DFT results

Task: estimate the PBEsol result for the (11-20) surface of Sr2PdGa3 (space group P-6m2) (6.5 Å film).
Answer: surface energy 1.0 J/m2

Q: What does r²SCAN+rVV10 give for tetragonal ScZrGe (space group P4/nmm, no. 129)?
A: The density of states within about 0.2 eV of the Fermi level is 0.587 states/eV per atom.

Q: What does r²SCAN+rVV10 give for nickel incorporated on the silicon sublattice in tetragonal tribarium silicate (Ba3SiO5) (space group I4/mcm, no. 140) (site fraction 1/4)?
A: The net spin moment of the cell is 4 μB and the largest spin moment on one atom is 1.977 μB.

Task: estimate the PBEsol result for a neutral Hg-on-Pb antisite in PbHgZn2Te4 (space group Pmm2) (32-atom cell, from the pure elements).
Answer: defect formation energy -0.2 eV